First-principles data

Within DFT (PBEsol), Al₃B₂As₅ (space group Imm2) (lattice fixed to that of Ga₃B₂As₅) is found to have a hole mass (harmonic mean over directions) of 0.213 m_e.